First-principles data

ScNbC2(11-20) surface (P6_3/mmc, hexagonal), 4.8 Å film by BLYP (remark: doubtful: it includes the strain energy of another functional's geometry) → γ_surf 2.51 J/m2
ScPd4Ga2Al(10-10) surface (R-3m, rhombohedral), 3.8 Å film by DFT-r2SCAN → γ_surf 1.43 J/m2
Sr2Ag(101) surface (I4/mcm, tetragonal), 10.5 Å film by DFT-PBEsol → γ_surf 0.46 J/m2
tetragonal CePdAl3(100) surface, 10.6 Å film by PET-OMat-S (machine-learned potential) → γ_surf 1.22 J/m2
MgZr3Ti2 (P4/mmm), (110) surface, 8.5 Å film by EAM (force field) → γ_surf 1.43 J/m2
Ti3Cu(110) surface (P4/mmm, tetragonal), 6.1 Å film by DFT-PBEsol → γ_surf 2.06 J/m2
YScSb2(100) surface (Pmmn, orthorhombic), 8.4 Å film by PET-MAD-S 1.6 (machine-learned potential) → γ_surf 1.12 J/m2
FeB4 (iron tetraboride) (Pnnm, orthorhombic), (001) facet, 7.5 Å film by DFT-r2SCAN (remark: doubtful: it includes the strain energy of another functional's geometry) → γ_surf 2.60 J/m2